- CsHI4 (P-1): r2SCAN+rVV10 volume 42.5 Å³ per atom
- Rb2U2TiS6 (C2/m, #12): r2SCAN+rVV10 volume 27.8 Å³ per atom